Calculated properties

compound  space group  theory  calculated band gap [eV]
KHSO4  P21/m  DFT-HSE06  7.5